Simulation summary

[TASK on r²SCAN geometries] 4H-SiC (P63mc) with Cd on 2.78% of the Si sites (1.3×10²¹ cm⁻³), periodic array of neutral dopants, site beside 4 C (hexagonal), at the undoped r2SCAN lattice, site symmetry 3m, no spin-orbit coupling (remark: not checked against measurements; another form is close in energy, and other methods may prefer it; the valence band edge is ill-defined): calculated mean energy of the third-lowest minority-spin impurity band in the gap (above the valence band edge) = 0.860 eV, calculated bottom of the third-lowest minority-spin impurity band in the gap (above the valence band edge) = 0.62 eV, calculated top of the third-lowest minority-spin impurity band in the gap (above the valence band edge) = 1.05 eV, filling of the third-lowest minority-spin impurity band in the gap = 0.0 %, share on Cd of the third-lowest minority-spin impurity band in the gap = 19 %, share on Cd's neighbors of the third-lowest minority-spin impurity band in the gap = 40 %